First-principles data

PBEsol+DMFT gives tetragonal WCu$_6$Ni in P4/mmm a largest lasting magnetic moment of any d shell in the paramagnetic regime of 0.122 μ_B, a highest instantaneous on-site magnetic moment of the d electrons of 0.961 μ_B and a ratio of the quasiparticle effective mass to the band mass of 1.073.